Crystal, Space group, System, Theory, Remark, Result, measured
Mo2C, "Pbcn, #60", "vacancy-mediated Ir diffusion, replacing molybdenum, paired with a molybdenum vacancy, axes a < c < b, rich limits from the pure elements or spontaneous vacancy formation, competing compounds not considered", r2SCAN, this method missed its lab check; diffusion in real samples may be far faster, activation energy of diffusion with equilibrium vacancies (Mo-rich) 4.72 eV; activation energy of diffusion with equilibrium vacancies (C-rich) 4.46 eV, -
Al3V, "I4/mmm, #139", "vacancy–N complex (Vac_Al–N_i), Al vacancy at Wyckoff 2b, D0_22 structure", r2SCAN + defect scattering theory, "not checked against measurements; only the initial slope, as a whole at.% may add far less; may not be converged with the cell's size", residual resistivity in the dilute limit (averaged over directions) 71.5 μΩ cm per at.%; residual resistivity in the dilute limit (along a) 77.8 μΩ cm per at.%; residual resistivity in the dilute limit (along c) 59.1 μΩ cm per at.%, -
"Mo(CO)6 on defective single-layer MoS2 (unsupported), with 1 in 16 S sites of the top S layer vacant", -, "coverage 0.72 × 10¹⁴ cm⁻², molecular state", r2SCAN+rVV10, "at best metastable, as a reacted form is lower in r2SCAN+rVV10", net Bader charge on the adsorbate -0.04 e; vacuum level shift on adsorption -0.03 eV, -
"tetragonal (P42/nmc) HfO2 with Mg on 3.12% of the cation sites, compensating vacancies on 1.56% of the O sites and uncompensated vacancies on 1.56% of the O sites", -, "stress-free, one quasi-random Hf31MgO62 cell", r2SCAN+rVV10, "the tetragonal cell is distorted, and is tetragonal only on average", effective coordination number of Mg 4.9; mean bond length of Mg 2.071 Å; effective coordination number of Hf 6.5; mean bond length of Hf 2.131 Å; effective coordination number of O 3.3; mean bond length of O 2.131 Å, -
CoAl, "Pm-3m, #221", hydrostatic pressure fixed at 4 GPa, RPBE, -, lattice constant a 2.852 Å, "CoAl (CsCl type, Pm-3m) at ambient pressure: a = 2.86 Å"
beta-Si3N4, -, "P–P complex (P_Si–P_Si), overall spin moment 0 μB when the defect charge is 0, 1 μB when it is -1", DD-r2SCAN, it has rearranged away from the named sites; one charge is never the lowest (negative U); such values missed their lab check, vertical photoionization energy (electron release from charge -1) 3.82 eV; vertical emission energy if radiative (hole capture at charge -1) 3.13 eV, -
W diffusion along the Σ7 (21-30)[0001] symmetric tilt grain boundary in hcp Ru, -, -, PBEsol, the same calculation in r2SCAN missed its lab check, migration barrier of the pair of substitutional W and a vacancy on Ru sites (along [0001]) 1.60 eV; migration barrier of the pair of substitutional W and a vacancy on Ru sites (along [4-510]) 2.66 eV; migration barrier of the W interstitial or interstitialcy (along [0001]) 1.33 eV, -
C, "Fd-3m, #227", "Cr on a lattice site (Cr_C), charge -1, spin 1/2, about D2d symmetry, nucleus: C with 4 C at 1.54 to 1.56 Å, 2.95 Å from the atom with the most spin, mean of 8 alike", r2SCAN on HSE06 geometries, -, net spin on the atom (in its Voronoi cell) -0.001 electrons, -
antipolar orthorhombic (Pbca) ZrO2 with Zn on 3.12% of the cation sites and compensating vacancies on 1.56% of the O sites, -, "clamped to the polar phase's (001) plane at 0% biaxial strain, in its own lowest orientation, one quasi-random Zr31ZnO63 cell", r2SCAN+rVV10, not checked against measurements, calculated band gap (counting any defect levels) 3.94 eV, -
θ-TaN(0001) with a full layer of NH in the next N sites and adsorbed SiHCl3, -, "coverage 1.12 × 10¹⁴ cm⁻², molecular state", rev-vdW-DF2, not checked against measurements; an idealized termination, adsorption energy (negative if bound) -0.34 eV, -
reaction Mo(PhEt)2* + O* → Mo(cyclo[C(CHCH3)CHCHCHCHCH])(PhEt)* + OH* on Mo(111), -, PhEt: ethylbenzene, r2SCAN+rVV10//rev-vdW-DF2, "the same calculation in rev-vdW-DF2 missed its lab check; an adsorbate's ring lies on the surface, and has nearly left its metal", activation barrier from the separately adsorbed reactants 0.67 eV, -
dehydrated amorphous SiO2 surface exposing strained silicon atoms and bearing 1.4 free OH groups per square nanometer, -, "F atom (in C4F6; bonded to C; F-C 1.31 Å; one of 2 alike) of reacted hexafluorobutadiene (inserted into a surface Si-O bond), coverage 0.69 × 10¹⁴ cm⁻²", HSE06 ΔSCF on r2SCAN+rVV10 geometries, "not checked against measurements; one small patch, and a learned potential made the glass; the surface is metastable, as it has a lower form; other products may be lower", "core-level F 1s binding-energy shift (relative to F bonded to C in gaseous C4F6, F-C 1.31 Å) -0.62 eV", -